transition state of the gas-phase ligand exchange WH2Cp2 + SiH2Cl2 → WHCp2Cl + SiH3Cl, on the singlet potential energy surface by ωB97X-D3(BJ) => W-H distance (breaking bond) 2.23 Å, W-H Mayer bond order (breaking bond) 0.24, Si-Cl distance (breaking bond) 2.48 Å, Si-Cl Mayer bond order (breaking bond) 0.48, W-Cl distance (forming bond) 3.06 Å, W-Cl Mayer bond order (forming bond) 0.41
gaseous WH2F2, name: difluorodihydridotungsten by ωB97X-D3(BJ) (remark: a ground state's spin is unsure) => W-H distance (center to ligand) 1.695 Å, W-F distance (center to ligand) 1.865 Å, F-W-F angle 120 degrees, F-W-H angle 110 degrees, H-W-H angle 92 degrees
product complex of the gas-phase abstraction WH2Cp2 + OH → WHCp2 + H2O, doublet state by ωB97X-D3(BJ) => W-H distance (bond that the reaction breaks) 2.73 Å, W-H Mayer bond order (bond that the reaction breaks) 0.00, O-H distance (bond that the reaction forms) 0.98 Å, O-H Mayer bond order (bond that the reaction forms) 1.01
gaseous WH2Cl4, name: tetrachlorodihydridotungsten by ωB97X-D3(BJ) => W-H distance (center to ligand) 1.659 Å, shortest W-Cl distance (center to ligand) 2.246 Å, longest W-Cl distance (center to ligand) 2.289 Å, smallest Cl-W-Cl angle 93 degrees, largest Cl-W-Cl angle 164 degrees, smallest Cl-W-H angle 81 degrees
transition state of the gas-phase ligand exchange WH2Cp2 + Al(CH3)3 → WH(CH3)Cp2 + AlH(CH3)2, on the singlet potential energy surface by ωB97X-D3(BJ) => W-H distance (breaking bond) 2.52 Å, W-H Mayer bond order (breaking bond) 0.26, Al-C distance (breaking bond) 2.06 Å, Al-C Mayer bond order (breaking bond) 0.76, W-C distance (forming bond) 2.92 Å, W-C Mayer bond order (forming bond) 0.37
the gas-phase ligand exchange WH2Cp2 + SiH2Cl2 → WHCp2Cl + SiH3Cl by ωB97X-D3(BJ) => W-H distance (reacting bond in the first reactant) 1.70 Å, W-H Mayer bond order (reacting bond in the first reactant) 0.90, Hirshfeld charge on the W in the first reactant 0.17 e, Si-Cl distance (reacting bond in the second reactant) 2.04 Å, Si-Cl Mayer bond order (reacting bond in the second reactant) 1.18, Hirshfeld charge on the Si in the second reactant 0.35 e
gas-phase protolysis WH2Cp2 + HCOOH → WH(HCOO)Cp2 + H2 by ωB97X-D3(BJ) => W-H distance (reacting bond in the first reactant) 1.70 Å, W-H Mayer bond order (reacting bond in the first reactant) 0.90, Hirshfeld charge on the W in the first reactant 0.17 e, H-O distance (reacting bond in the second reactant) 0.97 Å, H-O Mayer bond order (reacting bond in the second reactant) 0.95
the gas-phase insertion WH2Cp2 + SiH2 → WH(SiH3)Cp2 by ωB97X-D3(BJ) => W-H distance (reacting bond in the first reactant) 1.70 Å, W-H Mayer bond order (reacting bond in the first reactant) 0.90, Hirshfeld charge on the W in the first reactant 0.17 e
gaseous WH2, name: tungsten dihydride by ωB97X-D3(BJ) => W-H distance (center to ligand) 1.721 Å, H-W-H angle 115 degrees
gaseous WHF5⁺, doublet, rearranged, cation of: pentafluorohydridotungsten by ωB97X-D3(BJ) => W-H distance 2.938 Å, shortest W-F distance 1.796 Å
transition state of the gas-phase ligand exchange WH2Cp2 + Al(CH3)2Cl → WHCp2Cl + AlH(CH3)2, on the singlet potential energy surface by ωB97X-D3(BJ) => W-H distance (breaking bond) 2.45 Å, W-H Mayer bond order (breaking bond) 0.29, Al-Cl distance (breaking bond) 2.25 Å, Al-Cl Mayer bond order (breaking bond) 0.70, W-Cl distance (forming bond) 2.99 Å, W-Cl Mayer bond order (forming bond) 0.37
gas-phase abstraction WH2Cp2 + H → WHCp2 + H2 by ωB97X-D3(BJ) => W-H distance (reacting bond in the first reactant) 1.70 Å, W-H Mayer bond order (reacting bond in the first reactant) 0.90, Hirshfeld charge on the W in the first reactant 0.17 e